Simulation summary

Calculations on NbTa3Ru2 in Amm2 with SevenNet-l3i5 (machine-learned potential) yield a formation energy of -0.3 eV/atom.
With DFT-PBEsol, we obtain for the magnesium gold arsenide MgAu5As in No. 123 a formation energy of -0.2 eV/atom.